Within HSE, orthorhombic Mg8B5N10I (space group #74) is found to have a computed band gap of 3.93 eV.